## WMo2 (I4/mmm), (110) surface, 6.7 Å film
DFT (r2SCAN) results
density of states within about 0.2 eV of the Fermi level: 0.900 states/eV per atom

## TiNbCu4 (Amm2, no. 38), (110) surface plane, 3.8 Å slab
DFT (r2SCAN) results
density of states within about 0.2 eV of the Fermi level: 0.797 states/eV per atom

## TiMo, (010) film, about 12 Å thick ({110} on the underlying cubic axes), with Al for the outermost Ti
optB88-vdW results
density of states within about 0.2 eV of the Fermi level: 0.962 states/eV per atom

## CsCl-type CoFe, (110) surface plane, 6.0 Å slab
WC results
density of states within about 0.2 eV of the Fermi level: 0.751 states/eV per atom
spin polarisation near the Fermi level: -58.55 %
largest spin moment on one atom: 2.904 μB

## HfTiSiGe (Pm, no. 6), (010) surface plane, 9.2 Å slab
DFT-PBEsol results
remark: doubtful
density of states within about 0.2 eV of the Fermi level: 0.424 states/eV per atom

## Ni3Sn (Pmmn, no. 59), (100) surface plane, 6.4 Å slab
DFT-PBE results
remark: doubtful
density of states within about 0.2 eV of the Fermi level: 1.210 states/eV per atom

## L10 MnGa (P4/mmm), (110) surface, 15.1 Å film
DFT-PBEsol results
density of states within about 0.2 eV of the Fermi level: 0.612 states/eV per atom
spin polarisation near the Fermi level: -7.38 %
largest spin moment on one atom: 2.929 μB

## V3Ga (Cmmm), (010) surface, 8.3 Å film
RPBE+SOC results
density of states within about 0.2 eV of the Fermi level: 1.014 states/eV per atom